Calculated properties

At the MACE-MPA-0 (machine-learned potential) level, trigonal RhBaSbO6 (space group P-31c) shows an elastic constant C44 of 22.41 GPa, a Poisson's ratio (Hill average) of 0.337, a longitudinal speed of sound in a polycrystal of 4.760 km/s, a transverse speed of sound in a polycrystal of 2.360 km/s and an elastic Debye temperature of 311.1 K.